Simulation summary

| Formula | Symmetry | Method | Voigt–Reuss–Hill shear modulus [GPa] | Aggregate Young's modulus Y (VRH) [GPa] | Highest zone-center phonon frequency of the computed cell [cm⁻¹] | Isotropic Poisson ratio (VRH) | Longitudinal sound velocity vl (polycrystalline) [km s⁻¹] | vt (polycrystal) [km s⁻¹] |
|---|---|---|---|---|---|---|---|---|
| KNaBiNbO6 | #216 | MACE-MPA-0+D3(BJ) (machine-learned potential) | 76.78 | 194.3 | 808.1 | 0.265 | 6.607 | 3.734 |